Calculated properties

r²SCAN on HSE06 geometries predicts that Sc on Al's site next to a vacancy of N in wurtzite AlN [P63mc] (charge -1, spin 1, about Cs symmetry, nucleus: N with 4 Al at 1.87 to 1.93 Å, 3.56 Å from the atom with the most spin, mean of 4 alike) (remark: in a test radical the isotropic part was over 25% off the all-electron value) has a ¹⁴N isotropic hyperfine coupling constant of 12.4 MHz and a ¹⁴N anisotropic hyperfine constant b (A∥ = a + 2b) of 1.27 MHz. HSE06 hybrid DFT gives the Ga$_{Al}$–Mg$_{Al}$ center in α-alumina (charge +1, spin 1, about C1 symmetry, nucleus: Mg with 6 O at 1.94 to 2.34 Å, part of the defect, 2.34 Å from the atom with the most spin) a magnesium-25 quadrupole coupling constant eQV_zz/h of 11.4 MHz, an EFG asymmetry parameter η of 0.23, an atomic spin population (Voronoi partitioning) of 0.004 electrons, a s contribution to the site's PAW-sphere spin magnetisation of -0.001 electrons and a d contribution to the site's PAW-sphere spin magnetisation of 0.001 electrons. r²SCAN+rVV10 predicts that Ti_5 cluster on 1L-MoTe$_{2}$ (lowest-lying isomer found, unreacted with the support) (remark: this method missed its lab check) has an average adatom–adatom binding energy per atom of the cluster, isolated-adatom reference (positive = attractive) of 1.17 eV, a formation energy per atom relative to the bulk metal of 1.89 eV, an energy released per atom on forming the adsorbed cluster from free gas-phase atoms (positive if exothermic) of 2.99 eV and an energy to split into supported clusters of 3 and 2 atoms of 2.59 eV. r²SCAN+rVV10//rev-vdW-DF2 predicts that SiH3SiH2 adsorbed on Si-terminated IrSi(011) (axes b < a < c) precovered with 5.1 F per nm² (1.57 nm² cell) (remark: the same calculation in rev-vdW-DF2 missed its lab check on clean surfaces; a bond is so stretched that an adsorbate may be little more than its pieces) has an E$_{form}$ using SiH$_{4}$ gas and H$_{2}$ gas as references of -2.30 eV. HSE06 on r²SCAN geometries gives an H on metal at an O vacancy holding one H (charge +1) in amorphous In-Zn oxide (In:Zn = 1:1) (remark: such values missed their lab check, which had only other elements; a learned potential made the glass; some sites aren't minima in HSE06; some sites include a lasting rearrangement of the glass) a mean magnitude of the ²H quadrupolar coupling constant C_Q over 21 sites of 0.049 MHz, a smallest ²H NMR quadrupolar coupling magnitude C_Q in a set of 21 sites of 0.027 MHz, a ²H nuclear quadrupole coupling constant C_Q (absolute value, maximum over 21 sites) of 0.073 MHz, a 1σ width of the distribution of ²H quadrupolar coupling (C_Q) magnitudes over 21 sites of 0.012 MHz, a site-averaged ²H quadrupolar coupling magnitude abs(C_Q) over 5 sites bonded to 2 In of 0.053 MHz and a size of the quadrupole coupling C_Q of ²H, mean over the 3 sites where it's bonded to 2 In and 1 Zn of 0.042 MHz. r2SCAN meta-GGA predicts that hafnium diffusing by the vacancy mechanism in dititanium nitride [P4$_{2}$/mnm, tetragonal] (on the Ti sublattice, in a pair with one Ti vacancy) (remark: not checked against measurements; activation energies built on it missed their lab check) has an energy barrier for migration parallel to [001] of 2.45 eV, an E$_{m}$ (3D), upper bound of 2.48 eV and a maximum saddle-point energy of the dopant-moving jumps, with the lowest dopant–vacancy pair as zero of 2.38 eV. HSE06-D3(BJ)//r²SCAN+rVV10 gives the ligand transfer Cl* + HCOOH → HCOO* + HCl, which hands HCOO to a top Hf atom (originally bonded to 4 O and 3 Cl) on chlorinated m-HfO$_{2}$(-111) with 9.2 Cl/nm² (1.31 nm² surface cell) (remark: not checked against measurements; includes the strain of a crowded layer) a reaction energy ΔE = E(separated products) − E(separated reactants), lowest-energy surface structure found of -0.26 eV. r²SCAN+rVV10 predicts that zinc blende Zn0.67Mg0.33O with uncompensated vacancies on 4.17% of the O sites (stress-free, one quasi-random Zn32Mg16O46 cell) (remark: the same calculation in HSE06 missed its lab check) has a calculated bandgap (counting any defect levels) of 1.96 eV. r²SCAN+rVV10 predicts that perovskite CaTiO3 with 1 Bi for Ca and 1 Sc for Ti in 8 formula units (one quasi-random cell, stress-free, space group P1) (remark: not checked against measurements) has a mean Sc–X distance (X = bonded atom) of 2.065 angstrom, a shortest Sc bond length of 2.029 angstrom, an effective number of neighbours coordinating scandium of 6, a maximum atomic displacement of Sc relative to its ideal position of 0.07 angstrom and a maximum atomic displacement of O relative to its ideal position of 0.55 angstrom. DD-r²SCAN gives Cd on In's site next to O on P's site in zinc-blende InP [F-43m] (in its lowest form at each charge) a relaxation volume in charge state 0 of -15.2 Å3, a dE_f/dε for biaxial strain in the (001) plane, tension positive, q = 0 of 61 meV/%, a rate of change of the formation energy with uniaxial-stress tensile strain along [110], q = 0, lowest value over orientations of 14 meV/% and a maximum ∂E$_{form}$/∂ε over orientations, uniaxial tension along [110] with lateral relaxation, charge state 0 of 47 meV/%. RPBE ΔSCF on r²SCAN+rVV10 geometries predicts that a C atom (in C2H4; bonded to 2 H and C, and to 3 W of the surface) of the adsorbed product of the step Et* → CH2=CH2* + H* (earlier: Et is adsorbed alone) on bare W(110) (coverage 0.88 per nm²) (remark: not checked against measurements; the product may have lower forms) has a work-function-corrected C 1s BE shift (adsorbate-free surface Φ added) relative to C bonded to 3 H and C in gas-phase C$_{2}$H$_{6}$ of -1.37 eV. r²SCAN on r²SCAN+rVV10 geometries gives a Si atom (in F3Si; bonded to 3 F, and to O of the surface) of reacted SiF4 (split into F3Si (on Ga and O) and F (on Ga)) on bare β-Ga$_{2}$O$_{3}$ (010) surface (θ = 0.73 nm⁻²) (remark: the surface is metastable, as it has a lower form; other products may be lower) a Q$_{Bader}$ of Si (ground state) of 3.24 e, a Si Bader charge (core-hole state, incl. hole charge) of 3.55 e and a screening electrons gained by the adsorbate with the core hole (Bader count, which overstates charge transfer) of 0.32. DFT (PBEsol) gives aluminum grain-boundary diffusion along the CSL Σ5 (210)[001] symmetric tilt boundary in face-centred cubic iridium (remark: the same calculation in r2SCAN missed its lab check) an activation energy for diffusion along [001] (including any defect formation energy) of 2.66 eV, an activation energy for diffusion along [1-20] (including any defect formation energy) of 3.42 eV, an activation energy in the easiest direction minus the bulk value of -1.79 eV and a lowest grain-boundary diffusion activation energy relative to bulk, including the segregation energy of -2.25 eV. HSE06 ΔSCF on r²SCAN+rVV10 geometries predicts that an O atom (in C2H7O3Sn; bonded to C and Sn, and to Zn of the surface; accepting an H bond from O) of the adsorbed product of the step O-Sn(OMe)3* + H2O → O-Sn(OH)(OMe)2* + MeOH (earlier: Sn(OMe)4 monomer binds at O-H and loses OMe as MeOH) on amorphous InGaZnO$_{4}$ with a surface OH density of 6.9 nm⁻² (θ = 0.86 nm⁻²) (remark: its lab check passed, but had no case like this; one small patch, and a learned potential made the glass; the surface is metastable, as it has a lower form; the product may have lower forms) has a binding energy E$_{b}$ of the oxygen 1s level with respect to the vacuum level of the surface without adsorbates (calibrated to one measured line) of 536.59 eV and an O 1s relative binding energy (substrate line set to zero) of 2.05 eV. HISS gives interstitial hydrogen in amorphous indium aluminum zinc oxide (In:Al:Zn = 3:1:2) (electron chemical potential at the CBM, ½H$_{2}$ as the reservoir) (remark: a learned potential made the glass; the activation energy is too high, to judge by measurements on In-Ga-Zn oxides) a SD over samples of E$_{f}$,min + E$_{m}$,LR, q = +1 of 0.07 eV. PBEsol on r²SCAN geometries gives silver diffusing by the vacancy mechanism in molybdenum monocarbide [P-6m2, hexagonal] (on the C sublattice, in a pair with one C vacancy) (remark: the same calculation in r2SCAN missed its lab check; an upper bound) a Q at fixed vacancy concentration of 2.09 eV.